DFT results

r2SCAN-D4/SMD//B3LYP-D4 run on reaction H3PO4 + Si(OH)3(NHSiF3) → Si(OH)3(NH2) + SiF3(OP(O)(OH)2) in water, un-ionized molecules at 1 M in pure water, without explicit solvation (remark: checked against only a few measurements) finished: reaction Gibbs energy Δ_rG at 25 °C = -9.3 kJ mol⁻¹
optB88-vdW//rev-vdW-DF2 run on the reaction CH3CH(CH3)OH* → CH3CH(CH3)O* + H* on Ru(0001) precovered with 2.9 CH2CHCH2 per nm², 1.02 nm² cell (remark: the same calculation in rev-vdW-DF2 missed its lab check on clean surfaces' barriers; it binds differently on the clean surface) finished: transition-state destabilization relative to the clean surface, both energies referenced to the gas (positive = less stable) = -0.06 eV
r2SCAN meta-GGA run on chlorine-on-oxygen substitutional defect in amorphous indium-gallium-zinc oxide (In:Ga:Zn molar ratio of 1:1:2) (remark: a learned potential made the glass; not checked against measurements) finished: standard deviation across sites of the reaction energy ΔE for V_O (q = +2) + ½Cl2 → filled vacancy (q = +1) at E_F = E_CBM = 0.76 eV
r2SCAN+rVV10 run on AlMe2(OiPr) adsorbed on bare Cu(100), coverage 0.99 × 10¹⁴ cm⁻², molecular state finished: total Bader charge summed over the adsorbate atoms, net of nuclear charge = 0.06 e, work function change upon adsorption = -0.68 eV